First-principles data

Compound; Symmetry; Method; Shear modulus [GPa]; Young's modulus [GPa]
LaCaN3; Cm, no. 8; r²SCAN; 48; 123
Zn2SnO4 (zinc orthostannate); P4122, no. 91; r²SCAN; 65; 172